Simulation summary

PBE0-D3(BJ) predicts that the gas-phase reaction Nb(O)Et3 → Nb(O)Et2 + Et has a r(Nb-C), leaving ligand, reactant geometry of 2.157 angstrom, a Wiberg-Mayer bond order to the leaving group (total) of 0.86, a relaxed stretching force constant of the bond being broken of 201 N/m, a sum of Bader atomic charges over the leaving ligand in the reactant of -0.44 e and a vertical electronic dissociation energy (unrelaxed fragments) of 329 kJ/mol.